transition-state theory on rev-vdW-DF2//r2SCAN+rVV10 run on clean (0001) facet of Ru, reaction Hf(NMe2)4 → C8H23HfN4* + H* (by C-H scission; Hf(NMe2)4 = tetrakis(dimethylamido)hafnium) at a full inhibitor layer of butyl(dimethylamino)dimethylsilane (bound by SiMe2(nBu)(NMe2) → SiC8H20N* + ½ H2; 1.9 per nm²), less one molecule per cell,, lateral cell area 1.57 nm², under 10 Pa of gas (remark: not checked against measurements; a higher saddle may lie on the way; an unconfirmed saddle; no path to this product was searched; the inhibitors move aside, over an unknown barrier; with estimated vibrations) finished: decadic logarithm of the reverse reaction rate constant, k in s⁻¹, at 250 °C = 6.1
transition-state theory on r2SCAN+rVV10 run on 0.50 ML O/W(110) in the (2×1) phase (3-fold hollow sites), reaction MoO2Cl2 → MoO2Cl* + Cl*, lateral cell area 1.13 nm², under 10 Pa of gas (remark: this method missed its lab check on sticking probabilities; a lower path may exist; a structure isn't fully relaxed; other bonds change too) finished: decadic logarithm of the reverse reaction rate constant, k in s⁻¹, at 250 °C = 6.6
transition-state theory on r2SCAN+rVV10 run on a-HfO₂ slab with 6.7 surface OH per nm², reaction [C6H6N]* + GaCl3 → Cl* + [C6H6N]GaCl2 at a full inhibitor layer of aniline (bound by aniline + OH* → C6H6N* + H2O; 4.2 per nm²), lateral cell area 1.19 nm², under 10 Pa of gas (remark: not checked against measurements; from a constrained structure, not a true saddle; in the adsorbed product the ligand only bridges to the surface; one patch of a glass that a learned potential made; the top may be a constrained point on the way into the layer; with estimated vibrations) finished: decadic logarithm of the reverse reaction rate constant, k in s⁻¹, at 250 °C = 1.7
transition-state theory on optB88-vdW//r2SCAN+rVV10 run on pristine TiN(100), reaction [C5H7O2]* + Mo(C6H6)2 → [C5H7O2]Mo(C6H6)* + C6H6 at a full inhibitor layer of acetylacetone (enol) (bound by Hacac → C5H7O2* + ½ H2; 3.4 per nm²), less one molecule per cell,, lateral cell area 1.78 nm², under 10 Pa of gas (remark: not checked against measurements; the top may be a constrained point on the way into the layer; with estimated vibrations) finished: decadic logarithm of the reverse reaction rate constant, k in s⁻¹, at 250 °C = 7.7
transition-state theory on rev-vdW-DF2//r2SCAN+rVV10 run on clean (110) facet of Mo, reaction Mo(MeCp)(CO)2(NO) → O* + C8H7MoNO2* (Mo(MeCp)(CO)2(NO) = dicarbonyl(methylcyclopentadienyl)(nitrosyl)molybdenum) at a full inhibitor layer of aniline (bound by aniline → C6H6N* + ½ H2; 2.6 per nm²), lateral cell area 1.54 nm², under 10 Pa of gas (remark: not checked against measurements; a spectator ligand has slipped on or left its metal; other bonds change too; the inhibitors move aside, over an unknown barrier; with estimated vibrations) finished: decadic logarithm of the reverse reaction rate constant, k in s⁻¹, at 250 °C = 2.0
transition-state theory on optB88-vdW//r2SCAN+rVV10 run on amorphous SiO₂ after drying, with exposed, strained Si and a free OH coverage of 1.4 per nm², reaction Ru(EtCp)2 → RuC14H17* + H* (Ru(EtCp)2 = bis(ethylcyclopentadienyl)ruthenium) at a full inhibitor layer of aniline (bound by aniline → C6H6N* + H*; 1.4 per nm²), less one molecule per cell,, lateral cell area 1.45 nm², under 10 Pa of gas (remark: not checked against measurements; an unconfirmed saddle; one patch of a glass that a learned potential made; the slab has a lower form; with estimated vibrations) finished: decadic logarithm of the reverse reaction rate constant, k in s⁻¹, at 250 °C = -2.4, log10 of the reactive sticking coefficient at 250 °C = -2.3